Computed values

Hf2S3Se3Ti, freestanding sheet, ε_biax = +1% in plane
functional: PET-OMat-S+D3(BJ) (machine-learned potential)
remark: without LO-TO splitting
top optical phonon: 319 cm-1

AgMg (space group Pm-3m)
functional: MACE-MPA-0 (machine-learned potential)
remark: without LO-TO splitting
top optical phonon: 186 cm-1